r2SCAN+U predicts that Li2NiGaO4 [P2/m] has an average volume per atom of 9 Å^3/atom.

DFT (r2SCAN) predicts that Sr2NiZn2P3 [P6_3/mmc] has an electric field gradient Vzz at Sr of -3.27 ×10²¹ V/m², an EFG asymmetry (Sr) of 0.00, a magnitude of e²qQ/h at the Sr site of 24.1 MHz, a highest-frequency Sr NQR line of 4.01 MHz, an electric field gradient Vzz at Zn of 2.15 ×10²¹ V/m² and an EFG asymmetry (Zn) of 0.00.

DFT (r2SCAN) gives MnCm6Si2S14 [P3] a total magnetic moment of 0.00 μB per formula unit.

DFT (r2SCAN) gives Ti2RhAuAl2 [P-6m2] a minimum Au–Al interatomic distance of 2.55 angstrom, a minimum Rh–Al interatomic distance of 2.55 angstrom and a first-neighbor distance r(Ti–Ti) of 2.56 angstrom.

DFT (r2SCAN) predicts that Hf5TiIn2 [I4/mmm] has a magnitude of e²qQ/h at the In site of 264 MHz and a highest-frequency In NQR line of 43.9 MHz.

DFT (r2SCAN) gives HfTe [Pnma] a L* (CIELAB colour) of 71, a CIELAB a* of -2, a CIELAB b* of 1 and a CIELAB chroma C* of 2.

DFT (r2SCAN) predicts that Li4AlAsO6 [C2] has an E_form of -2.3 eV per atom.

DFT (r2SCAN) gives Na2PtH2F8 [C2/m] a r2SCAN gap without SOC of 3.05 eV.

r2SCAN+rVV10 predicts that BaRhGe [P4/nmm] has a stiffness coefficient c11 of 100 GPa, a stiffness coefficient c12 of 33.3 GPa, a stiffness coefficient c13 of 14.8 GPa, a stiffness coefficient c33 of 28.3 GPa, a stiffness coefficient c44 of 9.5 GPa and a stiffness coefficient c66 of 54.5 GPa.

DFT (r2SCAN) gives lanthanum chloromolybdate [C2/m] a 5d-projected electron count per La site in the occupied bands of 1.1, a VBM-referenced center of mass of the occupied La 5d partial DOS of -2.77 eV, a 4f-projected electron count per La site in the occupied bands of 0.2, a VBM-referenced center of mass of the occupied La 4f partial DOS of -1.84 eV, a 4d-projected electron count per Mo site in the occupied bands of 3.4 and a VBM-referenced center of mass of the occupied Mo 4d partial DOS of -4.25 eV.

DFT (r2SCAN) predicts that HfPd9Zn2 [P4/mmm] has an unscreened Drude plasma frequency ħω_p of 4.38 eV, a smallest principal Drude plasma energy ħω_p of 3.35 eV, a solar absorptance of an opaque sample of 39 %, a luminous transmittance of a 10 nm thick film of 13 %, a spectral width of the indefinite-permittivity range of 0.00 eV and a ⟨ε2^inter⟩ (800–2500 nm) of 33.

DFT (r2SCAN) predicts that BaAg10Zn2 [Fmmm] has a L* (CIELAB colour) of 91, a CIELAB a* of 1, a CIELAB b* of 3 and a CIELAB chroma C* of 3.

DFT (r2SCAN) gives iridium-193 Mössbauer spectra of Ir5Zn2GeB2 [P4/mbm] a mean IS (vs. metallic Ir) of -0.88 mm/s.

DFT (r2SCAN) predicts that Ta3PdN [Cmcm] has an electric field gradient Vzz at N of 0.54 ×10²¹ V/m², an EFG asymmetry (N) of 0.56, a magnitude of e²qQ/h at the N site of 0.268 MHz and a highest-frequency N NQR line of 0.238 MHz.

r2SCAN+rVV10 predicts that Ba19In9N9 [C2/m] has an average Bader volume per Ba atom of 30.1 Å³, an average Bader volume per In atom of 42.6 Å³ and an average Bader volume per N atom of 19.5 Å³.

r2SCAN+rVV10 predicts that Y5Si2Bi2 [Cmce] has an unscreened Drude plasma frequency ħω_p of 1.85 eV, a smallest principal Drude plasma energy ħω_p of 1.22 eV, a lowest bulk plasmon energy of 14.43 eV, a solar absorptance of an opaque sample of 56 %, a luminous transmittance of a 10 nm thick film of 32 % and a spectral width of the indefinite-permittivity range of 0.00 eV.

DFT (r2SCAN) predicts that LaCoRhGe2 [I-4m2] has an average Bader volume per La atom of 21.1 Å³, an average Bader volume per Co atom of 14.2 Å³, an average Bader volume per Rh atom of 19.3 Å³ and an average Bader volume per Ge atom of 18.2 Å³.

DFT (r2SCAN) predicts that Ni2Rh [P2_1/m] has a local magnetic moment on Rh of 0.74 μB.

DFT (r2SCAN) predicts that Sc8C3N [R-3m] has a reflectance dip wavelength of 400 nm and a reflectance at the dip of 26 %.

r2SCAN+rVV10 shifted to the HSE06 gap gives GaGeAsS [P3m1] a theoretical absorption edge offset above Eg of 0.14 eV, a direct absorption onset at α = 10 μm⁻¹ of 2.70 eV, a direct contribution to the absorption coefficient at 589 nm of 2.2 per μm and an ideal solar cell efficiency η (thickness L = 0.5 μm, direct absorption) of 25.3 %.

DFT (r2SCAN) predicts that ZnBe3O4 [I-42m] has an electron band mass of 0.46 m_e.

hybrid DFT (HSE06) predicts that Ba2PtTiO6 [Fm-3m] has a theoretical band gap of 2.5 eV.

DFT (r2SCAN) predicts that Fr2SiO2(OH)2 [P-1] has an electric field gradient Vzz at Si of -4.40 ×10²¹ V/m² and an EFG asymmetry (Si) of 0.81.

DFT (r2SCAN) gives Rh3PtGe4 [Pm] a 4p-projected electron count per Ge site in the occupied bands of 2.6 and an occupied Ge 4p band center relative to the Fermi level of -3.87 eV.